Within HSE06, perovskite NaSbO₃ is found to have a computed band gap of 3.05 eV. Measurements on NaSbO3 (ilmenite, R-3) find a band gap of 3.6 eV.

Ca6HfO8 in Fm-3m was studied in HSE06, where its computed band gap equals 5.85 eV.

Ho3HfRh4 in P4/mmm was studied in r2SCAN (remark: 4f levels left out), where its computed band gap equals 0.00 eV.

GaAlSb2 in P-4m2 was studied in DD-r2SCANH with spin-orbit coupling, where its computed band gap equals 0.85 eV.

Within r2SCAN, Sc₂YSi₄ in Immm, #71 is found to have a computed band gap of 0.00 eV.

Pd5Bi2 in C2/m was studied in r2SCAN, where its computed band gap equals 0.00 eV.

Within GW (G0W0@r2SCAN), Al₅Lu₃O₁₂ in Ia3̄d, #230 (start: r²SCAN) is found to have a computed band gap of 7.72 eV. As measured, Al5Lu3O12 (Ia-3d) has a band gap of 7.0 eV (garnet).

CuLaBaTe₃ in Cmcm, #63 was studied in HSE06, where its computed band gap equals 1.41 eV.

GaInMgTe₄ in I4̄, #82 was studied in HSE06+D3, where its computed band gap equals 2.00 eV.

Within HSE06, LTT CoLa₂O₄ is found to have a computed band gap of 2.92 eV.

TaScN₂ in P6₃/mmc, #194 was studied in r2SCAN, where its computed band gap equals 0.00 eV.

Within HSE06, KSbO₂ in C2/c, #15 is found to have a computed band gap of 2.81 eV.